First-principles data

crystal; symmetry; case; theory; remark; conduction band minimum below the vacuum level [eV]
Rb2PdN2O4Cl2; Cmce; (100) surface, 7.6 Å thick layer; DFT-LDA; -; 3.28
strontium calcium telluride (SrCa2Te3); Immm; (001) surface, 6.8 Å thick layer; r2SCAN+D3(BJ); -; 3.03
chromium antimony trisulfide (CrSbS3); Pnma; (001) surface, 12.5 Å thick layer; r2SCAN+rVV10; -; 4.41
Cu2SnSSe2; Cmc2_1; (110) surface, 5.9 Å thick layer; optPBE-vdW; -; 4.74
W2MoS4Te2; Cm; sheet, 2 layers; r2SCAN+rVV10; doubtful; 3.29
ordered Ga0.5Al0.5N; Cm; (010) surface, 6.3 Å thick layer; HSE06@PBE; -; 3.15
ZrTeS4; -; point defect Se_S (next to 2 Te and 1 Zr) in a sheet, site fraction 1/48; r2SCAN+D3(BJ)-ATM; doubtful: the cells may differ in a second way, such as a distortion that only some of them made, so their differences needn't come from the stated change; 4.75
barium chromate(VI) (BaCrO4); Cmcm; (001) surface, 7.9 Å thick layer; DFT (PBEsol); -; 4.25